Computed values

rhombohedral CdB2GeO6 (R-3), Zn atom occupying a Cd lattice site (ZnCd), substituted fraction x = 1/4 by MACE-MPA-0 (machine-learned potential) => substitution energy 0.03 eV
monoclinic Nb5AlSn2 (C2/c), Ta atom occupying a Nb lattice site (TaNb) (15-fold site), substituted fraction x = 1/20 by HSE06 hybrid DFT => substitution energy 0.17 eV
tetragonal Ga4GeSb2Te (I-42m), In atom occupying a Ga lattice site (InGa), substituted fraction x = 1/16 by GGA-PBEsol => substitution energy 0.20 eV
TiCu4 (I4/m), Mo substituting for Ti, 1 in 6 by GGA-PBEsol (remark: doubtful: it relaxed to a cell whose proportions differ from the given one's by over 8%) => substitution energy 2.10 eV
B2 CoGa (Pm-3m), Fe substituting for Ga, 1 in 16 by GGA-PBEsol => substitution energy 0.63 eV
orthorhombic In5Al2PAs6 (Imm2), Sn atom occupying an In lattice site (SnIn) (site 2 of 5), substituted fraction x = 1/10 by r2SCAN meta-GGA => substitution energy 1.35 eV
orthorhombic Ga7BAs4Sb4 (Amm2), Fe atom occupying a Ga lattice site (FeGa) (site 3 of 5), substituted fraction x = 1/14 by r2SCAN meta-GGA => substitution energy 1.57 eV
fergusonite LuNbO4 (C2/c), La substituting for Lu, 1 in 4 by HSE06 hybrid DFT (remark: doubtful: it includes the strain energy of another functional's geometry) => substitution energy 0.29 eV
tetragonal Sc2RuAgC (P4/mmm), B atom occupying a C lattice site (BC), substituted fraction x = 1/6 by GGA-PBEsol => substitution energy 1.01 eV
trigonal Pt2Ag (P3), Au atom occupying a Pt lattice site (AuPt) (site 1 of 4), substituted fraction x = 1/24 by HSE06 hybrid DFT => substitution energy 0.09 eV
rhombohedral La2SnI2 (R-3m), Bi atom occupying a La lattice site (BiLa), substituted fraction x = 1/14 by r²SCAN+D3(BJ) => substitution energy 2.19 eV
tetragonal Ag2Zn5Al (I4/mmm), In atom occupying a Zn lattice site (InZn) (next to 4 Ag, 2 Al and 6 Zn), substituted fraction x = 1/20 by HSE06 hybrid DFT => substitution energy 0.40 eV